Calculated properties

When C4H4N2S2 (space group P2_1/c, no. 14) is calculated with r2SCAN+rVV10, the shear modulus G is 5 GPa and the Young's modulus is 14 GPa. We ran hybrid DFT (HSE06) on Y2(CN2)3 (space group R-3c) and found that its calculated lowest direct bandgap is 5.34 eV, its bandgap calculated with spin–orbit coupling (SOC) is 5.25 eV, its crystal density is 2.77 g/cm3 and its energy relative to the most stable decomposition products is -177 meV per atom.